Calculated properties

Task: estimate the r2SCAN+rVV10 result for acetylacetone (enol) adsorbed on hydroxylated monoclinic ZrO2(-111), with 2.3 terminal OH, 2.3 bridging OH and 2.3 H2O per nm² (molecular adsorption, coverage 0.75 nm⁻²) (remark: at best metastable, as a reacted form is lower in r2SCAN+rVV10).
Answer: net QTAIM charge of the adsorbate 0.05 e and vacuum level shift ΔE_vac due to adsorption -1.05 eV

Task: estimate the r²SCAN result for the hexagonal Zr (10-10) surface [P63/mmc, no. 194] (16.9 Å thick slab, relaxed (1×1) surface, cleaved between atomic layers 1.87 Å apart, Zr atom 0.88 Å below the topmost atom) (remark: r2SCAN probably overstates the clean faces' magnetism).
Answer: outward relaxation relative to the bulk-terminated position -0.06 Å, in-plane displacement from the bulk position 0.00 Å, shortest Zr-Zr interatomic distance 3.152 Å and atomic magnetic moment 0.12 μ_B

Q: What does PBE0-D3(BJ)/SMD//B3LYP-D4 give for NH3-assisted hydrolysis of the Si–N bond in the silicon nitride cluster model SiH(OH)2-NHSiH3 in aqueous solution (explicit solvation by 3 further H2O, 1 mol dm⁻³ etchant, by an associative mechanism) (remark: this method missed its lab check; in ωB97M-V/SMD it lies below a neighboring minimum, so is no barrier from that side)?
A: The Gibbs free energy change from the isolated reactants to transition state 3 (silicon–nitrogen bond scission) at 25 °C is 23.6 kJ mol⁻¹.

Q: What does RPBE//r2SCAN+rVV10 give for the reaction AlCl3(g) → AlCl2* + Cl* (dissociative adsorption) at the two atoms of one dimer (bare Ge and bare Ge) on H/Ge(001)-(2×1), H-covered everywhere but the reaction site (slab model with a 2.56 nm² lateral cell) (remark: r2SCAN+rVV10 missed its lab check on barriers; no saddle was found)?
A: The E_a from the adsorbed state is 0.36 eV.

Q: What does harmonic transition-state theory on optB88-vdW//rev-vdW-DF2 give for Pt(CH2CHCH2)2* scission to Pt(CH2CHCH2)(CH2CHCH)* + H* on Si-terminated PtSi (011) (axis convention b < a < c) precovered by 17.7 Pt nm⁻² (slab area 1.58 × 10⁻¹⁴ cm² per cell) (remark: the same calculation in rev-vdW-DF2 missed its lab check on clean surfaces' barriers; the surface itself rearranges; DFT didn't follow the whole path; may be too fast, as any rise to the separated fragments isn't counted)?
A: The log10 k_f(200 °C) in s⁻¹ is -0.9, the log10 k_f(300 °C) in s⁻¹ is 1.5 and the log10 k_f(400 °C) in s⁻¹ is 3.1.

Q: What does r²SCAN give for a single Nb atom inserted into an amorphous SiCN:H network with 39 at.% H (q = +2, average of the lowest-energy sites of the cells) (remark: this method missed its lab check; the glass is a bond-switching model)?
A: The shortest Nb–X distance (X = any atom) is 1.81 Å.

Task: estimate the r2SCAN with a full core hole result for an O atom (of a hydroxyl; neighbours Ga at 1.90 Å (which has 4 O), Ga at 2.05 Å (5 O); H at 0.984 Å; 0.98 Å from the defect) at interstitial H (charge +1; as a hydroxyl; nearest metals Ga at 2.4 Å, Ga at 2.4 Å, Ga at 2.8 Å, Zn at 3.0 Å and Ga at 3.1 Å) in amorphous phase of In-Ga-Zn-O with 1:4:1 cation stoichiometry (remark: such values missed their lab check; a learned potential made the glass).
Answer: O K-edge XANES onset shift (same atom, with defect minus without) 1.74 eV and O K-edge NEXAFS centroid shift referenced to the same atom without the defect 0.53 eV

Q: What does HSE give for a magnesium-for-zinc substitution next to a lithium-for-zinc substitution (Mg_Zn–Li_Zn) in monoclinic InGaZnO4 [P2/m, no. 10] (Ga and Zn ordered in rows, charge 0, spin 1/2, about C1 symmetry, nucleus: Zn with 4 O at 1.97 to 2.03 Å, 2.03 Å from the atom with the most spin) (remark: the isotropic part lacks core polarization)?
A: The zinc-67 hyperfine interaction along the principal axis of weakest coupling is -13.0 MHz, the intermediate-magnitude principal value of the ⁶⁷Zn hyperfine tensor is -13.2 MHz and the largest-magnitude principal value of the ⁶⁷Zn hyperfine tensor is -15.4 MHz.

Task: estimate the r2SCAN-D4//ωB97X-D3(BJ) (ωB97X-V for some structures) result for the protolytic elimination of HF from Mo(CH3O)2F4 + CH3OH to form Mo(CH3O)3F3 in the gas phase (remark: the same calculation in ωB97M-V missed its lab check on transition metals' reaction enthalpies).
Answer: reaction enthalpy ΔH_r (298 K) 6.3 kJ mol⁻¹

Q: What does r2SCAN on HSE06 geometries give for a palladium-for-zinc substitution (Pd_Zn) in B4 ZnO (charge +1, spin 3/2, about C3v symmetry, nucleus: O with 4 Zn at 1.95 to 1.98 Å, 4.99 Å from the atom with the most spin, mean of 6 alike) (remark: in a test radical the isotropic part was over 25% off the all-electron value)?
A: The isotropic hyperfine parameter a for ¹⁷O is -1.06 MHz and the anisotropic ¹⁷O hyperfine coupling constant b (A∥ = a + 2b) is -0.72 MHz.

Q: What does r2SCAN on HSE06 geometries give for a zirconium-for-aluminum substitution next to a chlorine-for-oxygen substitution (Zr_Al–Cl_O) in alpha-Al2O3 [R-3c, no. 167] (charge +1, spin 1/2, about C1 symmetry, nucleus: Zr with 5 O at 2.01 to 2.27 Å and 1 Cl at 2.39 Å, part of the defect and with the most spin) (remark: hardly checked against measurements for such a metal; the orbital term is left out, and may be large; the isotropic part lacks core polarization; in a test radical the isotropic part was over 25% off the all-electron value)?
A: The b(⁹¹Zr) (axial hf coupling, A∥ = a + 2b) is 22.2 MHz.

Task: estimate the r2SCAN+rVV10 result for a MoS2 multilayer of 6 layers in AbA CaC AbA CaC AbA BcB order (stacking listed bottom to top, anions in uppercase) (remark: not checked against measurements).
Answer: projected weight of the lowest-energy conduction band state on layer 5 from the bottom 0.00 % and projected weight of the lowest-energy conduction band state on layer 6 from the bottom 0.00 %

Q: What does LAK on r2SCAN geometries give for a Zn atom (bonded to 4 O at 1.92 to 2.02 Å) in amorphous In-Ga-Zn oxide (In:Ga:Zn = 1:3:6) (defect-free, quenched sample 7) (remark: such values missed their lab check; a learned potential made the glass)?
A: The ⁶⁷Zn C_Q is 9.2 MHz.

Task: estimate the r2SCAN with HSE06 band edges result for an interstitial cobalt atom (Co_i) in A-type La2O3 (remark: a lower state may be missing; less sure for a partly filled d or f shell; r2SCAN misplaces the host's 4f levels; an unsure finite-size correction; the carriers may be the host's own; a charge may not be stable; the host's gap may be too narrow).
Answer: transition level ε(4+/5+) measured from the VBM 0.36 eV and transition level ε(4+/5+) measured down from the CBM 4.93 eV

Q: What does r²SCAN give for a near-interface N–H complex (N on the Si site) in HfO2/Si(001) (2.1 Å inside the Si from interface 1, where its top (001) surface meets HfO2) (remark: one site in one model; a metastable level in HSE06; its depth differs with its charge; the same calculation in HSE06 missed its lab check)?
A: The Fermi energy relative to the Si VBM at which charge states +2 and +1 are equally stable is 0.37 eV.

Q: What does r2SCAN+rVV10 give for the etch step (*O)SiF3 + H2O(g) → *OH + SiF3(OH)(g) (H2O breaking the last Si-O back bond; once the site has reacted with 2 HF) on α-cristobalite SiO2(101) with a surface NH2 density of 4.9 nm⁻² (simulation box with 1.63 nm² in-plane area) (remark: the surface is metastable, as it has a lower form)?
A: The new O-H bond length in the product is 0.97 Å.